Simulation summary

formula; space group; system; method; remark; ⁶⁹Ga principal hyperfine coupling constant (smallest in magnitude) [MHz]; gallium-69 hyperfine parameter along the principal axis of second-strongest coupling [MHz]; largest-magnitude principal value of the ⁶⁹Ga hyperfine tensor [MHz]
β-gallium(III) oxide; -; As_O center, charge 0, spin 1/2, on the O site with 3 Ga at a mean 1.91 Å, about Cs symmetry, nucleus: Ga with 6 O at 1.94 to 2.09 Å, 4.46 Å from the atom with the most spin, mean of 2 alike; HSE06; "this charge is never the stable one; the isotropic part lacks core polarization"; 22.5; 22.7; 28.9
wurtzite gallium nitride; P63mc, hexagonal; nearest-neighbor F_i–P_N pair, charge 0, spin 1/2, about Cs symmetry, nucleus: Ga with 3 N at 1.91 to 1.93 Å and 1 P at 2.27 Å, 2.27 Å from the atom with the most spin; HSE06; "this charge is never the stable one; the isotropic part lacks core polarization"; 53.8; 54.0; 222
InGaZnO4; P2/m; Sn on Ga's site next to a vacancy of Ga, Ga and Zn ordered in rows, charge -1, spin 1/2, about C1 symmetry, nucleus: Ga with 5 O at 1.85 to 2.21 Å, 1.88 Å from the atom with the most spin; HSE06; "this charge is never the stable one; the isotropic part lacks core polarization"; -90.0; -91.5; -93.2
zinc-blende GaP; F-43m; vacancy of Ga next to a vacancy of P, charge -1, spin 1/2, about Cs symmetry, nucleus: Ga with 4 P at 2.36 to 2.39 Å, 6.78 Å from the atom with the most spin; HSE06; "this charge is never the stable one; the isotropic part lacks core polarization"; 17.4; 17.9; 22.9
zinc-blende gallium arsenide; F-43m, cubic; nearest-neighbor V_Ga–O_As pair, charge -1, spin 1/2, about Cs symmetry, nucleus: Ga with 4 As at 2.46 to 2.50 Å, 2.47 Å from the atom with the most spin, mean of 2 alike; HSE06; the isotropic part lacks core polarization; 21.6; 24.5; 57.7